First-principles data

* LaPtAs (P63/mmc), Ag substituting for Pt, 1 in 8: GGA-PBEsol energy of substitution 1.43 eV